Calculated properties

Q: What does DFT-r2SCAN give for Ga12 Pd1 Y2 (space group P4/nbm)?
A: The electric field gradient V_zz at Y is 0.73 ×10²¹ V/m², the asymmetry parameter η of the Y EFG tensor is 0.63, the electric field gradient V_zz at Pd is 1.85 ×10²¹ V/m², the asymmetry parameter η of the Pd EFG tensor is 0.00, the magnitude of e²qQ/h at the Pd site is 29.5 MHz and the Pd NQR frequency ν_NQR (highest line) is 8.85 MHz.

Q: What does DFT-r2SCAN give for C1 Mg2 Sb1 Sc1 (space group P4/mmm)?
A: The electric field gradient V_zz at Sc is -12.6 ×10²¹ V/m², the asymmetry parameter η of the Sc EFG tensor is 0.00, the magnitude of e²qQ/h at the Sc site is 67.0 MHz, the Sc NQR frequency ν_NQR (highest line) is 14.4 MHz, the electric field gradient V_zz at Mg is -4.86 ×10²¹ V/m² and the asymmetry parameter η of the Mg EFG tensor is 0.15.

Q: What does r2SCAN+rVV10 give for C18H15ISn (space group P-1)?
A: The electric field gradient V_zz at Sn is 31.9 ×10²¹ V/m², the asymmetry parameter η of the Sn EFG tensor is 0.07, the electric field gradient V_zz at I is 59.1 ×10²¹ V/m², the asymmetry parameter η of the I EFG tensor is 0.02, the magnitude of e²qQ/h at the I site is 983 MHz and the I NQR frequency ν_NQR (highest line) is 295 MHz.

Q: What does DFT-r2SCAN give for Ni1 Si1 (space group Pmmn)?
A: The electric field gradient V_zz at Ni is -1.01 ×10²¹ V/m², the asymmetry parameter η of the Ni EFG tensor is 0.48, the magnitude of e²qQ/h at the Ni site is 3.94 MHz, the Ni NQR frequency ν_NQR (highest line) is 2.04 MHz, the electric field gradient V_zz at Si is -3.32 ×10²¹ V/m² and the asymmetry parameter η of the Si EFG tensor is 0.63.

Task: estimate the r2SCAN+rVV10 result for C2H6AlBr3Te (space group Pbcm).
Answer: electric field gradient V_zz at Al 0.89 ×10²¹ V/m², asymmetry parameter η of the Al EFG tensor 0.24, magnitude of e²qQ/h at the Al site 3.15 MHz, Al NQR frequency ν_NQR (highest line) 0.935 MHz, electric field gradient V_zz at C 2.86 ×10²¹ V/m² and asymmetry parameter η of the C EFG tensor 0.07

Q: What does DFT-r2SCAN give for Ir1 Ta1 V2 (space group P42/mmc)?
A: The electric field gradient V_zz at Ta is 21.0 ×10²¹ V/m², the asymmetry parameter η of the Ta EFG tensor is 0.00, the magnitude of e²qQ/h at the Ta site is 1611 MHz, the Ta NQR frequency ν_NQR (highest line) is 345 MHz, the electric field gradient V_zz at V is 1.99 ×10²¹ V/m² and the asymmetry parameter η of the V EFG tensor is 0.65.

Task: estimate the DFT-r2SCAN result for Ca1 Ga4 Pt2 (space group Pnma).
Answer: electric field gradient V_zz at Ca 1.66 ×10²¹ V/m², asymmetry parameter η of the Ca EFG tensor 0.53, magnitude of e²qQ/h at the Ca site 1.64 MHz and Ca NQR frequency ν_NQR (highest line) 0.341 MHz

Q: What does DFT-r2SCAN give for Mg1 Sc6 Te2 (space group P-62m)?
A: The electric field gradient V_zz at Mg is 0.73 ×10²¹ V/m², the asymmetry parameter η of the Mg EFG tensor is 0.00, the magnitude of e²qQ/h at the Mg site is 3.51 MHz, the Mg NQR frequency ν_NQR (highest line) is 1.05 MHz, the electric field gradient V_zz at Te is -6.25 ×10²¹ V/m² and the asymmetry parameter η of the Te EFG tensor is 0.00.

Task: estimate the DFT-r2SCAN result for Au4 Ca2 In3 (space group Cmce).
Answer: electric field gradient V_zz at Ca 1.69 ×10²¹ V/m², asymmetry parameter η of the Ca EFG tensor 0.53, magnitude of e²qQ/h at the Ca site 1.66 MHz and Ca NQR frequency ν_NQR (highest line) 0.346 MHz

Q: What does r2SCAN+rVV10 give for Cs1 Cu2 I4 Tl1 (space group I222)?
A: The electric field gradient V_zz at Cs is 3.76 ×10²¹ V/m², the asymmetry parameter η of the Cs EFG tensor is 0.64, the magnitude of e²qQ/h at the Cs site is 0.312 MHz, the Cs NQR frequency ν_NQR (highest line) is 0.064 MHz, the electric field gradient V_zz at Tl is -6.94 ×10²¹ V/m² and the asymmetry parameter η of the Tl EFG tensor is 0.16.

Q: What does DFT-r2SCAN give for Ba3 In3 Pd2 (space group Cmcm)?
A: The electric field gradient V_zz at Pd is -7.33 ×10²¹ V/m², the asymmetry parameter η of the Pd EFG tensor is 0.64, the magnitude of e²qQ/h at the Pd site is 117 MHz and the Pd NQR frequency ν_NQR (highest line) is 32.8 MHz.

Task: estimate the r2SCAN+U+rVV10 result for Br6 Cr1 Cs2 K1 (space group Fm-3m).
Answer: electric field gradient V_zz at Cs 0.00 ×10²¹ V/m², electric field gradient V_zz at K 0.00 ×10²¹ V/m², electric field gradient V_zz at Cr 0.00 ×10²¹ V/m², electric field gradient V_zz at Br 24.7 ×10²¹ V/m², asymmetry parameter η of the Br EFG tensor 0.00 and magnitude of e²qQ/h at the Br site 185 MHz

Q: What does r2SCAN+rVV10 give for C16H15IN2 (space group P-1)?
A: The electric field gradient V_zz at I is -4.37 ×10²¹ V/m², the asymmetry parameter η of the I EFG tensor is 0.93, the magnitude of e²qQ/h at the I site is 72.8 MHz and the I NQR frequency ν_NQR (highest line) is 19.5 MHz.

Task: estimate the DFT-r2SCAN result for Li2 Np1 O6 Sc1 (space group R3).
Answer: electric field gradient V_zz at Sc -0.194 ×10²¹ V/m², asymmetry parameter η of the Sc EFG tensor 0.00, magnitude of e²qQ/h at the Sc site 1.03 MHz, Sc NQR frequency ν_NQR (highest line) 0.221 MHz, electric field gradient V_zz at Np -0.93 ×10²¹ V/m² and asymmetry parameter η of the Np EFG tensor 0.00

Q: What does r2SCAN+U give for F6 Li1 Mo1 (space group C2/m)?
A: The electric field gradient V_zz at Li is -0.052 ×10²¹ V/m², the asymmetry parameter η of the Li EFG tensor is 0.15, the magnitude of e²qQ/h at the Li site is 0.050 MHz, the Li NQR frequency ν_NQR (highest line) is 0.025 MHz, the electric field gradient V_zz at Mo is 17.1 ×10²¹ V/m² and the asymmetry parameter η of the Mo EFG tensor is 0.13.

Task: estimate the DFT-r2SCAN result for Ge2 Nb8 Pd1 Sb4 (space group I-42m).
Answer: electric field gradient V_zz at Nb 4.92 ×10²¹ V/m², asymmetry parameter η of the Nb EFG tensor 0.60, magnitude of e²qQ/h at the Nb site 38.0 MHz, Nb NQR frequency ν_NQR (highest line) 6.15 MHz, electric field gradient V_zz at Pd -0.89 ×10²¹ V/m² and asymmetry parameter η of the Pd EFG tensor 0.00

Q: What does DFT-r2SCAN give for Ba1 Ga2 In1 Mg1 (space group I-4m2)?
A: The electric field gradient V_zz at Ga is -2.91 ×10²¹ V/m², the asymmetry parameter η of the Ga EFG tensor is 0.76, the magnitude of e²qQ/h at the Ga site is 12.0 MHz and the Ga NQR frequency ν_NQR (highest line) is 6.56 MHz.

Task: estimate the r2SCAN+rVV10 result for C8H10Br2MnN4O2 (space group C2/c).
Answer: electric field gradient V_zz at Mn 0.88 ×10²¹ V/m², asymmetry parameter η of the Mn EFG tensor 0.41, magnitude of e²qQ/h at the Mn site 7.03 MHz, Mn NQR frequency ν_NQR (highest line) 2.04 MHz, electric field gradient V_zz at O -14.8 ×10²¹ V/m² and asymmetry parameter η of the O EFG tensor 0.79

Q: What does DFT-r2SCAN give for Rh2 Ti1 Zn1 (space group P4/mmm)?
A: The electric field gradient V_zz at Ti is 2.15 ×10²¹ V/m², the asymmetry parameter η of the Ti EFG tensor is 0.00, the magnitude of e²qQ/h at the Ti site is 12.8 MHz, the Ti NQR frequency ν_NQR (highest line) is 2.75 MHz, the electric field gradient V_zz at Rh is -6.66 ×10²¹ V/m² and the asymmetry parameter η of the Rh EFG tensor is 0.00.

Q: What does r2SCAN+rVV10 give for K2CaInSb2 (space group Ibam)?
A: The electric field gradient V_zz at K is -0.72 ×10²¹ V/m², the asymmetry parameter η of the K EFG tensor is 0.78, the magnitude of e²qQ/h at the K site is 1.05 MHz, the K NQR frequency ν_NQR (highest line) is 0.576 MHz, the electric field gradient V_zz at Ca is -0.90 ×10²¹ V/m² and the asymmetry parameter η of the Ca EFG tensor is 0.40.

Task: estimate the DFT-r2SCAN result for Ag1 S4 Y5 (space group C2/m).
Answer: electric field gradient V_zz at Ag -4.47 ×10²¹ V/m² and asymmetry parameter η of the Ag EFG tensor 0.11

Task: estimate the DFT-r2SCAN result for MgHfN2 (space group I41/amd).
Answer: electric field gradient V_zz at Mg 1.48 ×10²¹ V/m², asymmetry parameter η of the Mg EFG tensor 0.00, magnitude of e²qQ/h at the Mg site 7.12 MHz, Mg NQR frequency ν_NQR (highest line) 2.14 MHz, electric field gradient V_zz at Hf -6.47 ×10²¹ V/m² and asymmetry parameter η of the Hf EFG tensor 0.00

Q: What does DFT-r2SCAN give for Ni8 Ru1 (space group I4/mmm)?
A: The electric field gradient V_zz at Ru is -0.65 ×10²¹ V/m², the asymmetry parameter η of the Ru EFG tensor is 0.00, the magnitude of e²qQ/h at the Ru site is 7.28 MHz and the Ru NQR frequency ν_NQR (highest line) is 2.18 MHz.

Task: estimate the DFT-r2SCAN result for Fe1 S1 Te1 (space group Pmn21).
Answer: electric field gradient V_zz at Fe -2.60 ×10²¹ V/m², asymmetry parameter η of the Fe EFG tensor 0.84, electric field gradient V_zz at Te 50.8 ×10²¹ V/m², asymmetry parameter η of the Te EFG tensor 0.14, electric field gradient V_zz at S 10.3 ×10²¹ V/m² and asymmetry parameter η of the S EFG tensor 0.36